Calculated properties

Q: What does r²SCAN give for orthorhombic ordered Hf$_{0.5}$Ti$_{1.5}$Ru in Amm2, #38?
A: The atomic volume is 16 Å^3/atom.

Q: What does HSE give for Cd4SeSTe2 in I-4?
A: The Θ$_{D}$ (elastic) is 182.3 K.

Q: What does PET-OMat-S (machine-learned potential) give for a neutral missing Ni atom in hexagonal Ni$_{3}$AgIn$_{2}$ in P$\bar{6}$m2, #187 (36-atom cell, from the pure elements)?
A: The formation energy is 0.9 eV.

Task: estimate the HSE result for a neutral missing Sc atom (next to 3 Ga, 3 Sb and 8 Sc) in hexagonal Sc$_{10}$Ga$_{3}$Sb$_{3}$ in P$\bar{6}$2m, #189 (32-atom cell, from the pure elements) (remark: doubtful: it includes the strain energy of another functional's geometry).
Answer: formation energy 2.0 eV

Task: estimate the HSE result for Au4InSi in P-1 (remark: doubtful: it includes the strain energy of another functional's geometry).
Answer: formation energy per atom 0.0 eV atom⁻¹

Q: What does LDA give for Cu2Pd4AuSn in Amm2?
A: The theoretical energy band gap is 0.0 eV.

Q: What does r²SCAN give for hexagonal TaTi$_{5}$ in P6/mmm, #191?
A: The density is 6.752 g/cc, the ⟨d$_{NN}$⟩ is 2.710 Å, the a is 4.612 Å, the cell parameter along the c axis is 5.611 Å, the mean interatomic distance between titanium and its 11 nearest neighbouring atoms is 2.899 Å and the mean interatomic distance between tantalum and its 11 nearest neighbouring atoms is 2.964 Å.

Task: estimate the LDA result for Sc2BiSbO8 in Cmmm.
Answer: electron effective mass m* 0.28 m₀